compound	case	theory	remark	result
clean Si(001)-(2×1) surface	band of the Si-H stretch of SiH bonded to two Cl and Si (one mode per cell) at the reacting site after the step SiH2Cl2(g) → SiHCl2* + H* (at the two atoms of one dimer (bare Si and bare Si)), 2.4 nm² cell	PBEsol	the product may have lower forms	harmonic wavenumber 2136 cm-1
α-cristobalite SiO2(101) with 4.9 single silanols per nm²	band of the antisymmetric C-H stretch of CH3 bonded to N (the 3rd highest in wavenumber of 3 such; one mode per cell) at the reacting site after the step O-H* + Hf(NEtMe)4 → O-Hf(NEtMe)3* + HNEtMe, 1.6 nm² cell	r²SCAN+rVV10	such values missed their lab check in r2SCAN+rVV10; the product may have lower forms	harmonic wavenumber 2964 cm-1; anharmonic wavenumber (Morse estimate) 2825 cm-1; harmonic wavenumber with D in place of H 2196 cm-1
β-Si$_{3}$N$_{4}$(0001) with surface densities of 6.0 nm⁻² for NH$_{2}$ and 6.0 nm⁻² for NH	band of the N-H stretch of weakly hydrogen-bonded NH bonded to two Si (mixed with the antisymmetric N-H stretch of NH2 bonded to Hf and Si; one mode per cell) at the reacting site after the step N-H* + Hf(NEtMe)4 → N-Hf(NEtMe)3* + HNEtMe, 1.5 nm² cell	PBEsol	such values missed their lab check in r2SCAN+rVV10; the product may have lower forms	harmonic wavenumber 3407 cm-1